Computed values

PBEsol+DMFT predicts that NbZrB2 in Amm2 (remark: doubtful: differences from other cells or methods may come from unequal k-meshes, smearings or other settings) has a quasiparticle mass enhancement of 1.050.
PBEsol+DMFT predicts that B1 Lu1 Pd3 in Pm3̄m has a quasiparticle mass enhancement of 1.018.